Simulation summary

Q: What does r2SCAN give for Sc6AuAs2Se3 (#12)?
A: The average imaginary part of the interband relative permittivity (800–2500 nm) is 23.